Calculated properties

At the PBEsol level, NaYAsBr (P4/mmm) (-3% biaxial strain in the (001) plane, other dimensions held) (remark: doubtful) shows a DOS near EF (about ±0.2 eV) of 0.039 states/eV per atom. At the PBE level, strontium calcium tantalum oxide (SrCaTa2O6) (I-42m) shows a DOS near EF (about ±0.2 eV) of 0.271 states/eV per atom. According to LDA, molybdenum tungsten oxide (MoWO5) (I4mm) (lattice fixed to that of TiWO5) has a DOS near EF (about ±0.2 eV) of 0.379 states/eV per atom. According to LDA, intermetallic Al3Co4 (R-3m) (lattice fixed to that of Fe3Co4) has a DOS near EF (about ±0.2 eV) of 0.877 states/eV per atom, a spin polarization near the Fermi level of 3.69 % and a maximum local spin moment of 0.471 μB. At the PBE+D3 level, hcp gold ((11-20) in-plane biaxial strain of +1.6%, no out-of-plane cell relaxation) (remark: doubtful) shows a DOS near EF (about ±0.2 eV) of 0.316 states/eV per atom and a strain energy per atom of 7.432 meV atom⁻¹. At the PBEsol level, ZnGeS2 (R-3m) shows a DOS near EF (about ±0.2 eV) of 0.092 states/eV per atom. According to PBEsol+SOC, intermetallic RhPt (P4/mmm) ((110)-plane biaxial strain: -0.8%) has a DOS near EF (about ±0.2 eV) of 1.545 states/eV per atom. According to LAK, intermetallic Fe2Co3Ag3 (P4mm) has a DOS near EF (about ±0.2 eV) of 0.599 states/eV per atom and a maximum local spin moment of 3.212 μB. At the PBE level, Co2NCl (P3m1) (remark: doubtful) shows a DOS near EF (about ±0.2 eV) of 0.953 states/eV per atom, a Fermi velocity averaged over the Fermi surface of 1.453 10⁵ m/s, a spin polarization near the Fermi level of -30.07 % and a maximum local spin moment of 1.729 μB. According to PBE, intermetallic IrCu (P-6m2) ((0001)-plane biaxial strain: +0.75%) has a DOS near EF (about ±0.2 eV) of 1.275 states/eV per atom, a Fermi velocity averaged over the Fermi surface of 2.823 10⁵ m/s and a strain energy per atom of 1.943 meV atom⁻¹. According to PBEsol, face-centered cubic ruthenium metal has a DOS near EF (about ±0.2 eV) of 1.049 states/eV per atom, a Fermi velocity averaged over the Fermi surface of 6.937 10⁵ m/s, a Voigt–Reuss–Hill shear modulus of 199.9 GPa, a VRH-averaged elastic modulus E of 502.0 GPa, an elastic tensor component C11 of 516.0 GPa and an elastic tensor component C12 of 255.2 GPa. Measurements on Ru (P63/mmc) find a shear modulus of 172 GPa. Measurements on Ru (hcp, P63/mmc) find a Young's modulus of 414 GPa (293 K, static). At the PBEsol level, tungsten diarsenide (C2/m) (lattice fixed to that of NbAs2) shows a DOS near EF (about ±0.2 eV) of 0.447 states/eV per atom. At the revPBE level, α-tantalum hemicarbide ((0001)-plane biaxial strain: -1.5%) (remark: doubtful: the k-mesh, or the interpolation on it, may be too coarse) shows a DOS near EF (about ±0.2 eV) of 0.230 states/eV per atom and a Fermi velocity averaged over the Fermi surface of 4.081 10⁵ m/s. According to PBE+D3(BJ), cadmium indium tin oxide (CdIn2SnO6) (P-6m2) has a DOS near EF (about ±0.2 eV) of 0.100 states/eV per atom. According to SCAN, Pt2Mo-type VNi2 (under uniaxial strain of -1% in the [100] direction) has a DOS near EF (about ±0.2 eV) of 0.791 states/eV per atom and a Fermi velocity averaged over the Fermi surface of 3.750 10⁵ m/s. At the LDA level, 1T-PtSe2 (P-3m1) (+2% biaxial strain in the (0001) plane, other dimensions held) shows a DOS near EF (about ±0.2 eV) of 0.269 states/eV per atom. At the PBEsol level, Ru3CoNi4 (P2/m) (+1.12% shear strain between [001] and [010]) shows a DOS near EF (about ±0.2 eV) of 1.460 states/eV per atom, a spin polarization near the Fermi level of -22.80 %, a maximum local spin moment of 1.698 μB, a strain energy per atom of 0.500 meV atom⁻¹ and a shear stress τ of 1.230 GPa. According to PBE, RhCo3 (Cmmm) (+3% shear strain between [001] and [010]) has a DOS near EF (about ±0.2 eV) of 1.312 states/eV per atom, a spin polarization near the Fermi level of -50.47 %, a maximum local spin moment of 1.798 μB, a strain energy per atom of 4.718 meV atom⁻¹ and a shear stress τ of 4.280 GPa. At the r2SCAN level, intermetallic PtHg2GaPb2 (R-3m) shows a DOS near EF (about ±0.2 eV) of 0.360 states/eV per atom. According to r2SCAN, LiBi (P4/mmm) has a DOS near EF (about ±0.2 eV) of 0.308 states/eV per atom and a Fermi velocity averaged over the Fermi surface of 13.87 10⁵ m/s. At the PBEsol level, GaAlNBi (Pmm2) shows a DOS near EF (about ±0.2 eV) of 0.349 states/eV per atom. At the PBE level, NiC3P4 (I-42m) (under 4 GPa) (remark: doubtful) shows a DOS near EF (about ±0.2 eV) of 0.043 states/eV per atom. At the revTPSS level, Pd3Co3Si2Ge (Pm) shows a DOS near EF (about ±0.2 eV) of 0.663 states/eV per atom, a spin polarization near the Fermi level of -49.38 % and a maximum local spin moment of 1.276 μB. According to r2SCAN, intermetallic RuNiAl2 (P4/mmm) ((001)-plane biaxial strain: -1%) has a DOS near EF (about ±0.2 eV) of 0.329 states/eV per atom and a Fermi velocity averaged over the Fermi surface of 5.591 10⁵ m/s. At the SCAN level, 1T-niobium ditelluride (P-3m1) ((0001)-plane biaxial strain: -3%) shows a DOS near EF (about ±0.2 eV) of 0.659 states/eV per atom and a Fermi velocity averaged over the Fermi surface of 4.846 10⁵ m/s. According to vdW-DF-C09, iridium platinum cobalt silicide (Ir2PtCoSi4) (Pm) has a DOS near EF (about ±0.2 eV) of 0.247 states/eV per atom. At the PBEsol level, barium titanium vanadium sulfide (Ba2TiVS6) (P-3m1) ((11-20)-plane biaxial strain: +1.5%) (remark: doubtful) shows a DOS near EF (about ±0.2 eV) of 0.305 states/eV per atom. According to PBEsol, intermetallic TiMo (Cmmm) has a DOS near EF (about ±0.2 eV) of 1.145 states/eV per atom and a Fermi velocity averaged over the Fermi surface of 4.627 10⁵ m/s. At the BLYP level, AlZn (Pmma) (remark: doubtful: it relaxed to a cell whose proportions differ from the given one's by over 8%) shows a DOS near EF (about ±0.2 eV) of 0.358 states/eV per atom and a Fermi velocity averaged over the Fermi surface of 11.78 10⁵ m/s. At the PBEsol level, Hf3CN2 (Immm) shows a DOS near EF (about ±0.2 eV) of 0.254 states/eV per atom. At the PBE level, WTiS2Se2 (P3m1) shows a DOS near EF (about ±0.2 eV) of 0.311 states/eV per atom. At the optB88-vdW level, barium zirconium telluride (BaZrTe3) (P6_3/mmc) shows a DOS near EF (about ±0.2 eV) of 0.393 states/eV per atom.